{"formula": "hydroxyl-terminated monoclinic HfO2 (-111) (terminal OH: 2.3 nm⁻², bridging OH: 2.3 nm⁻², H2O: 2.3 nm⁻²)", "case": "N atom (in C6H19HfN3; bonded to H, 2 C and Hf; donating an H bond to O) of reacted Hf(NMe2)4 (split into C6H19HfN3 (with H from the slab, on Hf and O) and C2H7N (with H from the slab, with no bond to the surface)), adsorbate coverage of 0.76 per nm²", "xc": "HSE06 ΔSCF on r²SCAN+rVV10 geometries", "remark": "its lab check passed, but had no case like this; other products may be lower", "E_B(N 1s) (adsorbate-free surface E_vac = 0, calibrated to one experimental line) [eV]": 404.98}
{"formula": "clean (111) surface of copper", "case": "N atom (bonded to H and 2 C, and to Cu of the surface) of intact adsorbed HNEtMe, adsorbate coverage of 1.14 per nm²", "xc": "r²SCAN ΔSCF on r²SCAN+rVV10 geometries", "remark": "its lab check passed, but had no case like this", "N 1s core-level binding energy relative to E_F (calibrated against one experimental peak) [eV]": 399.66}